Calculated properties

Q: What does HSE06 on r2SCAN+rVV10 geometries give for La-doped Pbcn HfO2 (6.25 cat.% La) with compensating O vacancies on 1.56% of O sites (lattice-matched to the polar phase's (111) plane under +1% biaxial strain, own minimum-energy orientation, cation disorder from a single Hf30La2O63 SQS) (remark: not checked against measurements)?
A: The calculated energy gap (counting any defect levels) is 5.06 eV.

Task: estimate the DFT (r2SCAN) result for the Mn impurity in a Σ3 [1-10](112) symmetric tilt boundary of FCC Rh (substitutional at Rh site, 5.65 solute atoms/nm²) (remark: the solute's site lies off the boundary plane).
Answer: nearest-neighbor Mn-Rh distance (shortest) 2.63 Å, nearest-neighbor Mn-Mn distance (shortest) 2.69 Å, manganese solute charge by Bader partitioning 0.84 e, increase in normal expansion over the pure, solute-free grain boundary -0.03 Å and moment on the Mn solute atom 3.68 μ_B

Task: estimate the hybrid DFT (HSE06) result for Cu on Ge's site in rutile GeO2 (space group P42/mnm) (charge +1, spin 2, about C2v symmetry, nucleus: Ge with 6 O at 1.82 to 1.98 Å, 2.94 Å from the atom with the most spin, mean of 2 alike) (remark: the isotropic part lacks core polarization).
Answer: isotropic hyperfine coupling A_iso of the ⁷³Ge nucleus 3.32 MHz and b(⁷³Ge) (hyperfine tensor with A∥ = a + 2b) -0.09 MHz

Task: estimate the hybrid DFT (HSE06) result for C_O in zirconium silicate (space group #141) (remark: this charge state isn't settled).
Answer: nearest-neighbor C-O distance (charge state +6) 1.22 Å, carbon displacement from the lattice site in the +6 charge state 1.97 Å, nearest-neighbor C-O distance (charge state +4) 1.13 Å, carbon displacement from the lattice site in the +4 charge state 1.01 Å, nearest-neighbor C-O distance (charge state +1) 1.48 Å and carbon displacement from the lattice site in the +1 charge state 0.85 Å

Task: estimate the RPBE on r2SCAN geometries result for vacancy-mediated Sc diffusion in hafnium (space group #194) (replacing hafnium, with a hafnium-site vacancy as its partner) (remark: the same calculation in r2SCAN missed its lab check on differences between solutes).
Answer: activation energy of diffusion with equilibrium vacancies 3.23 eV and activation energy of diffusion at a fixed vacancy concentration 0.99 eV

Q: What does hybrid DFT (HSE06) give for the Ca_Al-Sc_Al complex in aluminum nitride (charge 0, spin 1/2, about C1 symmetry, nucleus: Al with 4 N at 1.85 to 1.93 Å, 1.93 Å from the atom with the most spin) (remark: the isotropic part lacks core polarization)?
A: The aluminum-27 A-tensor principal value closest to zero is -19.0 MHz, the intermediate-magnitude principal value of the ²⁷Al hyperfine tensor is -21.4 MHz and the largest-magnitude principal value of the ²⁷Al hyperfine tensor is -22.2 MHz.

Q: What does DFT (r2SCAN) give for an O atom (bonded to 2 In and 1 Ga; 2.72 Å from the defect) at an O vacancy holding one H (charge +1; as H on metal; the missing O was bonded to 2 In and 2 Ga; nearest metals Ga at 1.8 Å, In at 2.2 Å, Ga at 2.3 Å, In at 2.4 Å and Ga at 3.4 Å) in amorphous indium-gallium oxide (2:1 In:Ga) (remark: such values missed their lab check; a learned potential made the glass; the structure isn't a minimum in HSE06)?
A: The ¹⁷O quadrupolar coupling constant C_Q is 5.14 MHz and the EFG asymmetry parameter η is 0.84.

Q: What does rev-vdW-DF2 on r2SCAN+rVV10 geometries give for the reaction B-N + H2S → B-SH + H-N of one molecule with one B-N bond in a-BN (sp²) (breaking one 1.41 Å bond, chosen for its low saddle-point energy, between an attacked B with 3 N ligands and a leaving N linking 3 B at 112° and 123° to the bond) (remark: the same calculation in r2SCAN+rVV10 missed its lab check on reaction energies; the glass is a bond-switching model; other bonds change too; the attacked bond doesn't fully break)?
A: The net reaction energy E_rxn (reference: molecule in vacuum and empty glass matrix, negative values favorable) is -0.23 eV.